First-principles data

According to r²SCAN, aluminum phosphide in F-43m (stretched along [110], otherwise unconstrained) has a shortest Al-P distance (among the unstrained crystal's neighbours, at the highest stress) of 2.34 Å and a longest Al-P distance (among the unstrained crystal's neighbours, at the highest stress) of 2.64 Å.